Calculated properties

Within r2SCAN on HSE06 geometries, an Os-on-Hf substitution (OsHf) in baddeleyite-type hafnium(IV) oxide (+3 charge state, S = 1/2, symmetry close to C1) is found to have a total net spin on hafnium atoms of 0.01 electrons, a total net spin on oxygen atoms of 0.36 electrons and a total net spin on osmium atoms of 0.62 electrons.